Computed values

[PBEsol] ordered Mg0.5Zn0.5O (No. 123), biaxially strained by +1.6% in the (110) plane (remark: without LO-TO splitting): highest zone-center phonon = 470 cm-1
[PBE+D3] Au (Fm-3m): density of states within about 0.2 eV of the Fermi level = 0.284 states/eV per atom, mean Fermi velocity = 13.42 10⁵ m/s, Drude plasma energy (mean over directions) = 8.935 eV, resistivity times mean free path, ρλ (mean over directions) = 8.408 10⁻¹⁶ Ω m² [measured: plasma energy = 8.9 eV (Drude fit with constant interband permittivity)]